Cu3VTe2S2 (space group Cmm2)
functional: DFT-r2SCAN
ε_inf: 8.73
lowest zone-center optical phonon frequency: 71 cm-1
top of the phonon spectrum at Γ with the LO–TO correction applied: 440 cm-1

BaGe3Te4 (space group R-3m)
functional: r2SCAN+rVV10
net spin moment: 0.0 μ_B/atom

TiIn3 (space group I4/mmm)
functional: DFT-r2SCAN
atomic volume: 21 Å^3/atom

Li2GeTe2 (space group Pmn21)
functional: a learned potential, which relaxed it where DFT didn't
equilibrium volume predicted by a machine-learned interatomic potential: 23.19 Å^3/atom
formation energy (MLIP relaxation, no DFT): -0.683 eV atom⁻¹
energy above the convex hull after relaxation with a machine-learned potential alone: 76 meV/atom